First-principles data

alpha-quartz silica, Mg substitutional on Si neighboring a N substitutional on O, charge +1, spin 1, about C1 symmetry, nucleus: O with 2 Si at 1.60 to 1.64 Å, 2.82 Å from the atom with the most spin; r2SCAN on HSE06 geometries (remark: in a test radical the isotropic part was over 25% off the all-electron value); ¹⁷O isotropic hyperfine coupling constant -4.00 MHz; uniaxial hyperfine constant b of the oxygen-17 nucleus (A∥ = a + 2b) -0.88 MHz
m-hafnium oxide, C substitutional on O neighboring a N substitutional on O, charge +2, spin 1/2, on the O site with 3 Hf at a mean 2.08 Å and the O site with 3 Hf at a mean 2.08 Å, about C1 symmetry, nucleus: O with 4 Hf at 2.11 to 2.32 Å, 3.52 Å from the atom with the most spin; PBEsol on HSE06 geometries; ¹⁷O isotropic hyperfine coupling constant -6.06 MHz; uniaxial hyperfine constant b of the oxygen-17 nucleus (A∥ = a + 2b) -1.82 MHz; ¹⁷O quadrupolar coupling constant CQ -0.62 MHz; atomic spin population (Voronoi partitioning) 0.013 electrons